Computed values

Q: What does r2SCAN+U give for Y2CoPdO6 (P2_1/c) (T/K = 300)?
A: The lattice thermal conductivity is 5.5 W/(m K), the isotopically pure lattice thermal conductivity is 5.5 W/(m K), the lattice thermal conductivity including grain-boundary scattering (100 nm grains) is 3.9 W/(m K), the lattice thermal diffusivity αL is 1.9 mm²/s, the heat capacity at constant volume (Cv) is 2.87 MJ/(m³ K) and the heat-capacity-weighted anharmonic phonon linewidth as a percentage of frequency is 2.0.